DFT results

gas-phase reaction AlH2Me → AlH + CH4 / transition-state theory on PBE0-D3(BJ) (remark: not checked against measurements) / log10(k∞/s⁻¹) at 200 °C: -19.1 / log10(k∞/s⁻¹) at 300 °C: -13.4 / log10(k∞/s⁻¹) at 400 °C: -9.4
gas-phase reaction TaF4(NMe2) → TaHF4 + MeN=CH2 / transition-state theory on ωB97M(2)//PBE0-D3(BJ) (remark: not checked against measurements; the saddle lies below the separated products) / log10(k∞/s⁻¹) at 400 °C: -1.4